Simulation summary

monoclinic SnUTl2S4 (space group P2/m)
functional: r2SCAN+rVV10
ΔHf: -1.0 eV atom⁻¹